Computed values

KMgNiIO<sub>6</sub> (P312) was studied in DFT-HSE06, where its calculated band gap equals 4.0 eV.
CsSbSe<sub>2</sub> (P2<sub>1</sub>/c) was studied in DFT-HSE06, where its calculated band gap equals 1.9 eV.
copper(II) phosphate (P2<sub>1</sub>/c) was studied in DFT-HSE06, where its calculated band gap equals 3.9 eV.
Within DFT-HSE06, orthorhombic neodymium cobaltite (remark: 4f levels left out) is found to have a calculated band gap of 2.9 eV.
Ti<sub>3</sub>MoN<sub>4</sub> (Pm-3m) was studied in DFT-HSE06, where its calculated band gap equals 0.0 eV.
Cs3KHg2H8 (P-3m1) was studied in DFT-HSE06, where its calculated band gap equals 4.3 eV.
Eu3Y(PO4)4 (Cm) was studied in DFT-HSE06, where its calculated band gap equals 3.3 eV.
Within DFT-HSE06, NiTc<sub>2</sub>O<sub>8</sub> (C2/m) is found to have a calculated band gap of 4.0 eV.
Cd<sub>2</sub>Zn<sub>2</sub>SF<sub>6</sub> (Fd-3m) was studied in DFT-HSE06, where its calculated band gap equals 5.0 eV.
Within DFT-HSE06, K<sub>2</sub>FeCl<sub>2</sub>F<sub>2</sub> (C2/m) is found to have a calculated band gap of 4.2 eV.
CsTmZnTe<sub>3</sub> (Cmcm) was studied in DFT-HSE06 (remark: 4f levels left out), where its calculated band gap equals 2.1 eV.
ScPdZnGa (F-43m) was studied in DFT-r2SCAN, where its calculated band gap equals 0.0 eV.
C<sub>14</sub>H<sub>14</sub>N<sub>2</sub>Na<sub>2</sub>O<sub>5</sub> (Pc) was studied in r2SCAN+rVV10, where its calculated band gap equals 2.9 eV.
BaCo(PO<sub>4</sub>)<sub>2</sub> (R-3) was studied in r2SCAN+U, where its calculated band gap equals 1.4 eV.
Rb<sub>2</sub>BrClF<sub>8</sub> (Immm) was studied in DFT-r2SCAN, where its calculated band gap equals 3.7 eV.
MoNi14Ga (P4/mmm) was studied in DFT-r2SCAN, where its calculated band gap equals 0.0 eV.
FeTeBr<sub>7</sub> (P1) was studied in r2SCAN+U+rVV10, where its calculated band gap equals 2.1 eV.
Within DFT-HSE06, TlNpBr<sub>6</sub> (R-3) is found to have a calculated band gap of 1.2 eV.
Within DFT-r2SCAN, Fr2CdZn3F12 (R-3m) is found to have a calculated band gap of 0.0 eV.
Tl3LaSm2S6 (C2/m) was studied in DFT-HSE06 (remark: 4f levels left out), where its calculated band gap equals 2.3 eV.
PaPuS<sub>3</sub> (Pnma) was studied in DFT-HSE06, where its calculated band gap equals 0.0 eV.
rubidium tetrafluoroaluminate (I4/mcm) was studied in DFT-HSE06, where its calculated band gap equals 9.4 eV.
Pd5GaAs (P4/mmm) was studied in DFT-HSE06, where its calculated band gap equals 0.0 eV.
MnNiZn2 (I4/mmm) was studied in DFT-r2SCAN, where its calculated band gap equals 0.0 eV.